Simulation summary

Ag7 Au3 Sn1 in P3m1 by HSE12 → electronic density of states near the Fermi level (within about 0.4 eV) 0.224 states/eV per atom
S3 Zr1 in P21/m, atomically thin sheet, number of layers: 1 by HISS → calculated Eg (direct) 2.435 eV [measured: bulk S3 Zr1 (ZrSe3 type, P21/m): smallest direct gap = 2.57 eV (single crystal, E perpendicular to b, optical absorption)]
SrGaP in Pnma, (110) surface, 7.7 Å film by PBEsol+D3 → E_vac − EF 2.8 eV
Cl6 K1 Li1 Mn1 (11-20) in P312, 6.2 Å thin film by r2SCAN+rVV10 → largest on-site spin moment 3.648 μ_B
K3InCl6 in R-3, neutral Cl vacancy, 30-atom cell by r²SCAN → total spin moment ms of the cell 1 μ_B, largest on-site spin moment 0.296 μ_B
Ag1 Au1 Zr2 in P4mm, neutral antisite Zr on the Ag sublattice (ZrAg), supercell of 32 atoms by HISS → electronic density of states near the Fermi level (within about 0.4 eV) 0.478 states/eV per atom
Pd1 Pt1 Si2 (010) in P21/m, 3.6 Å thin film by PBEsol → surface energy σ 1.4 J m⁻²
Ca5 Ga1 in P4/mmm by PBEsol → electronic density of states near the Fermi level (within about 0.2 eV) 0.962 states/eV per atom, G_Hill 13.68 GPa, VRH Young's modulus 34.19 GPa, elastic modulus C11 45.51 GPa, elastic modulus C12 6.40 GPa, elastic modulus C13 18.18 GPa